compound  method  remark  result
a single Cu adatom on one layer of pseudomorphic Ru on Cu(111)  r2SCAN+rVV10  not checked against measurements; the adatom is metastable, as it's lower once it enters or rearranges the surface; the adatom is partly embedded, or the surface buckles under it; the slab's magnetism may be an artefact; the added element's arrangement is assumed  E_a for hopping along the fast-diffusion direction 0.707 eV
a single Mo adatom on one layer of pseudomorphic Nb on Mo(110)  r2SCAN+rVV10  not checked against measurements; the added element's arrangement is assumed  E_a for hopping along the fast-diffusion direction 0.301 eV
single Mo adatom on Ta-substituted Ru(0001) (Ta in 1/4 of the top layer)  r2SCAN+rVV10  not checked against measurements; the added element's arrangement is assumed  E_a for hopping along the fast-diffusion direction 1.482 eV
isolated W adatom on W(110) with in-surface Pt at a concentration of 1/4 ML  r2SCAN+rVV10  not checked against measurements; the added element's arrangement is assumed  E_a for hopping along the fast-diffusion direction 1.386 eV; barrier for replacement of a surface-layer atom by the adatom (exchange process) 1.179 eV